First-principles data

## HfPtS2Se2 (Pm)
optB88-vdW results
bulk elastic modulus: 40 GPa